compound & case & functional & remark & quadrupole coupling C_Q of ¹⁷O [MHz] & field-gradient asymmetry η \\
\hline
amorphous InGaZnO4 (cooled at 270 K/ps) & O atom (bonded to 1 In and 2 Ga; 3.63 Å from the defect) at an O vacancy (charge +2; the missing O was bonded to 1 In, 1 Ga and 1 Zn; nearest metals Zn at 1.7 Å, In at 2.1 Å, Ga at 2.9 Å, Zn at 3.2 Å and Zn at 3.5 Å) & DFT-r2SCAN & such values missed their lab check; a learned potential made the glass; includes a lasting rearrangement of the glass & 4.54 & 0.86 \\